r²SCAN gives rhombohedral SnPt3Sr2 (R-3m, #166) (lattice fixed to that of Sr2Rh3Sn) a resistivity at 300 K of 20 μΩ cm.